DFT results

| compound | symmetry | method | remark | highest zone-center phonon frequency of the computed cell [cm⁻¹] | energy of mixing ΔE_mix (reference states: Y₂Ir₃Rh and Y₂Co₃Rh, both in space group R3̄m) [meV/atom] |
|---|---|---|---|---|---|
| Y₂Co₂IrRh | C2/m | DFT (r2SCAN) | not the ground state; doubtful | 264.5 | -40.85 |